Calculated properties

compound & space group & system & method & remark & result \\
\hline
tetragonal La$_{4}$YSe$_{5}$ & I4/m & (001) slab, film 6.0 angstroms in thickness & HSE12s & - & density of states within about 0.2 eV of the Fermi level 0.346 states/eV per atom \\
orthorhombic NpAl$_{4}$ & Imma & - & PBEsol+D3(BJ) & not the ground state & density of states within about 0.2 eV of the Fermi level 1.711 states/eV per atom; spin polarisation near the Fermi level 76.95 %; largest spin moment on one atom 3.438 μB \\
cubic Ta$_{2}$MoFe & Fm-3m & (110) slab, film 8.8 angstroms in thickness & DFT-PBEsol & - & density of states within about 0.2 eV of the Fermi level 0.877 states/eV per atom \\
monoclinic Pd$_{3}$AgTe & P2$_{1}$/m & - & DFT-HSE06 & - & density of states within about 0.2 eV of the Fermi level 0.274 states/eV per atom \\
trigonal Hf$_{2}$ZrC$_{2}$N & P3m1 & (11-20) slab, film 9.8 angstroms in thickness & DFT-HSE06 & - & density of states within about 0.2 eV of the Fermi level 0.224 states/eV per atom \\
orthorhombic UAu$_{2}$Al$_{2}$ & Cmme & - & PBEsol+SOC & not the ground state & density of states within about 0.2 eV of the Fermi level 1.654 states/eV per atom; largest spin moment on one atom 1.779 μB; largest orbital moment on one atom, in size 3.134 μB \\
tetragonal ScGe (scandium monogermanide) & I4$_{1}$/amd & (001) slab, film 10.0 angstroms in thickness & r2SCAN+SOC & - & density of states within about 0.2 eV of the Fermi level 0.734 states/eV per atom \\
Sc$_{3}$PdGa$_{2}$ & - & (101) film, ≈9-Å-thick layer, film plane {310} in the underlying cubic frame, outermost Ga exchanged for In & DFT-r2SCAN & - & density of states within about 0.2 eV of the Fermi level 0.756 states/eV per atom \\
TiMoN & I41md & (110) surface, 5.9 Å film & DFT-PBEsol & - & density of states within about 0.2 eV of the Fermi level 0.950 states/eV per atom \\
monoclinic Y$_{3}$Pt$_{2}$Ni & P2$_{1}$/m & (001) slab, film 10.5 angstroms in thickness & HISS & - & density of states within about 0.2 eV of the Fermi level 0.512 states/eV per atom \\
tetragonal LaFeSi$_{3}$ & I4mm & (100) slab, film 8.3 angstroms in thickness & DFT-HSE06 & - & density of states within about 0.2 eV of the Fermi level 0.368 states/eV per atom \\
monoclinic VHf$_{2}$NbC$_{4}$ & C2/m & - & GAM & - & density of states within about 0.2 eV of the Fermi level 0.404 states/eV per atom \\